Simulation summary

compound & space group & system & method & remark & workfunction [eV] \\
\hline
MgScNi & Cmcm & (001) surface, 5.7 Å film & r²SCAN+rVV10 & - & 3.70 \\
beta-Nb2C & P-31m & (10-10) surface, 15.6 Å film & HSE06 & - & 3.47 \\
YSc2Al6 & P6/mmm & (10-10) surface, 20.1 Å film & HSE06 & - & 4.36 \\
Sc$_3$Te$_2$Se$_2$ (110) & C2/m, No. 12 & film thickness 11.1 Å & r²SCAN+SOC & - & 4.15 \\
Pb$_2$CdTe$_3$ (001) & Immm, No. 71 & film thickness 6.6 Å & r2SCAN & - & 4.29 \\
Mg2Sc2Ag3 & R-3m & (0001) surface, 14.2 Å film & rMS-RPBEl & - & 3.57 \\
MgPt$_5$Ag$_2$ (100) & I4/mmm, No. 139 & film thickness 5.9 Å & HSE06 & - & 4.91 \\
Sr2Cu6As5 & I4/mmm & (101) surface, 4.1 Å film & TASK & - & 3.25 \\
YScCu$_2$Ga$_2$ (11$\bar{2}$0) & P$\bar{3}$m1, No. 164 & film thickness 8.5 Å & HSE06 & - & 4.10 \\
ZrPdIn2 & Cmcm & (001) surface, 6.9 Å film & HSE06 & - & 4.00 \\
Sr$_6$Sb$_3$O$_2$ (101) & I4/mmm, No. 139 & film thickness 9.7 Å & HSE06 & - & 3.28 \\
PtAu & P63/mmc & (10-10) surface, 12.1 Å film & HISS & doubtful & 5.58 \\